Simulation summary

Ru(0001), with a full layer of H in fcc hollows, reaction HfCp(NMe2)3 → Hf(C5H5)(NMe2)2* + NMe2* (HfCp(NMe2)3 = (cyclopentadienyl)tris(dimethylamido)hafnium), 1.01 nm² cell by optB88-vdW//r2SCAN+rVV10 (remark: r2SCAN+rVV10 missed its lab check on barriers; a lower, reacted state exists; an approximate top, which may be no true saddle; crowded by its periodic images) → activation barrier (from the adsorbed state) 1.54 eV
amorphous Si3N4 with 4.3 NH2 and 4.3 NH per nm², reaction N-H* + Mn(iPr-amd)2 → N-Mn(iPr-amd)* + HiPr-amd (Mn(iPr-amd)2 = bis(N,N'-diisopropylacetamidinato)manganese), 2.33 nm² cell, gas at 10 Pa by transition-state theory on ωB97M-V//r2SCAN+rVV10 (remark: r2SCAN+rVV10 missed its lab check on sticking probabilities; a higher saddle may lie on the way; its edge-sharing tetrahedra may be unusually reactive; one patch of a glass that a learned potential made; the adsorbed molecule has a nearly broken bond; the slab has a lower form) → Arrhenius activation energy of the reaction from the adsorbed state (250 °C) 0.26 eV, log10 of the rate constant of the reaction from the adsorbed state in s⁻¹ (250 °C) 10.4
monoclinic HfO2(-111) chlorinated to 2.3 Cl/nm² at terminal sites and 6.9 Cl/nm² at bridging sites, reaction Cl* + Hf(MeCp)2Me(OMe) → Me* + Hf(MeCp)2Cl(OMe) (Hf(MeCp)2Me(OMe) = methoxo(methyl)bis(methylcyclopentadienyl)hafnium), 1.31 nm² periodic slab model by HSE06-D3(BJ)//r2SCAN+rVV10 (remark: not checked against measurements; includes the strain of a crowded layer) → reaction energy (from the separated reactants to the adsorbed products) -0.73 eV, reaction energy (from the separated reactants to the separated products) 0.13 eV, desorption energy of the gaseous product 0.86 eV
amorphous SiO2 with 4.1 OH per nm², tricarbonyl(trimethylenemethane)ruthenium adsorbed on a full inhibitor layer of (dimethylamino)dimethyl(3,3,3-trifluoropropyl)silane (bound by SiMe2(C2H4CF3)(NMe2) + H* → SiC5H10F3* + C2H7N; 2.1 per nm²), less one molecule per cell,, 1.45 nm² cell by transition-state theory on ωB97M-V//r2SCAN+rVV10 (remark: not checked against measurements; one patch of a glass that a learned potential made; the slab has a lower form; with estimated vibrations) → Arrhenius activation energy of molecular desorption (250 °C) 0.64 eV, log10 of the rate constant of molecular desorption in s⁻¹ (150 °C) 10.0, log10 of the rate constant of molecular desorption in s⁻¹ (250 °C) 11.4, log10 of the rate constant of molecular desorption in s⁻¹ (350 °C) 12.4
clean W(110), reaction Mo(cht)(CO)3 → C10H7MoO3* + H* (by C-H scission; Mo(cht)(CO)3 = tricarbonyl(cycloheptatriene)molybdenum) at a full inhibitor layer of aniline (bound by aniline → C6H6N* + ½ H2; 2.7 per nm²), 1.48 nm² supercell, gas pressure 10 Pa by transition-state theory on optB88-vdW//r2SCAN+rVV10 (remark: not checked against measurements; assumes that the H is carried off; from a constrained structure, not a true saddle; with estimated vibrations) → log10 of the net rate per site in s⁻¹, ignoring competing reactions (150 °C) -9.1, log10 of the net rate per site in s⁻¹, ignoring competing reactions (250 °C) -8.3, log10 of the net rate per site in s⁻¹, ignoring competing reactions (350 °C) -7.6
bare Cu(100), reaction MoCl5 → MoCl4* + Cl* at a full inhibitor layer of butanethiol (bound by BuSH → C4H9S* + ½ H2; 5.9 per nm²), less one molecule per cell,, 1.01 nm² cell, gas at 10 Pa by transition-state theory on optB88-vdW//r2SCAN+rVV10 (remark: not checked against measurements; an inhibitor lifts off the surface, over an unknown barrier; from a constrained structure, not a true saddle; includes a rearrangement of the surface; the adsorbed precursor is ionized, so this holds only at about one per cell; the inhibitors move aside, over an unknown barrier; the product can fall back, so it assumes a further step that takes 1 s; the reference layer relaxed to a lower form; the top may be a constrained point on the way into the layer; with estimated vibrations) → log10 of the net rate per site in s⁻¹, ignoring competing reactions (250 °C) -4.4, log10 of the net rate per site in s⁻¹, ignoring competing reactions (400 °C) -1.1, log10 of the net rate per site in s⁻¹, ignoring competing reactions (550 °C) -1.0
hydroxylated wurtzite ZnO(0001), with 5.6 bridging OH per nm², reaction O-[C3H9Si]* + Ru(EtCp)2 → O-Ru(EtCp)* + [C3H9Si]EtCp (Ru(EtCp)2 = bis(ethylcyclopentadienyl)ruthenium) at a full inhibitor layer of (dimethylamino)trimethylsilane (bound by SiMe3(NMe2) + H* → SiC3H9* + C2H7N; 2.8 per nm²), 1.44 nm² cell, gas at 10 Pa by transition-state theory on rev-vdW-DF2//r2SCAN+rVV10 (remark: not checked against measurements; from a constrained structure, not a true saddle; the polar slab has an unscreened field; with estimated vibrations) → log10 of the rate constant of the reaction from the adsorbed state in s⁻¹ (250 °C) -43.6
clean TiN(100), reaction [C8H17O3P]H* + Ru(EtCp)2 → [C8H17O3P]Ru(EtCp)* + EtCpH (Ru(EtCp)2 = bis(ethylcyclopentadienyl)ruthenium) at a full inhibitor layer of octylphosphonic acid (bound by OctPO3H2 → PC8H18O3* + ½ H2; 5.0 per nm²), 1.78 nm² periodic slab model by r2SCAN+rVV10 (remark: not checked against measurements; from a constrained structure, not a true saddle; its electronic state is in doubt) → activation barrier (from the adsorbed state) 8.33 eV
OH-terminated amorphous Al2O3 (7.2 OH nm⁻²), reaction O-[C6H12BO2]* + MoO2Cl2 → O-MoOCl2(O[C6H12BO2])* at a full inhibitor layer of pinacolborane (bound by HBpin + H* → BC6H12O2* + H2; 2.7 per nm²), less one molecule per cell,, 1.11 nm² supercell, gas pressure 10 Pa by transition-state theory on HSE06-D3(BJ)//r2SCAN+rVV10 (remark: not checked against measurements; one patch of a glass that a learned potential made; the product can fall back, so it assumes a further step that takes 1 s; the slab has a lower form; with estimated vibrations) → log10 of the net rate per site in s⁻¹, ignoring competing reactions (250 °C) -12.8, log10 of the net rate per site in s⁻¹, ignoring competing reactions (400 °C) -12.0, log10 of the net rate per site in s⁻¹, ignoring competing reactions (550 °C) -12.5
clean Mo(110), AlCl3 adsorbed on a full inhibitor layer of butanethiol (bound by BuSH → C4H9S* + ½ H2; 5.9 per nm²), 1.54 nm² periodic slab model by optB88-vdW//r2SCAN+rVV10 (remark: not checked against measurements) → molecular adsorption energy (negative if bound) -0.55 eV
OH-terminated a-MoO3 (4.1 OH/nm²) as a model for molybdenum native oxide, reaction C2H5O* + H2 → EtOH + H* at a full inhibitor layer of ethanol (bound by EtOH + OH* → C2H5O* + H2O; 3.4 per nm²), 1.46 nm² periodic slab model by ωB97M-V//r2SCAN+rVV10 (remark: r2SCAN+rVV10 missed its lab check on layers' densities and losses; one patch of a glass that a learned potential made) → activation barrier (from the adsorbed state) 1.77 eV, transition-state energy (relative to the separated reactants) 1.58 eV, reaction energy (from the separated reactants to the adsorbed products) 1.45 eV, reaction energy (from the separated reactants to the separated products) 1.84 eV, desorption energy of the gaseous product 0.38 eV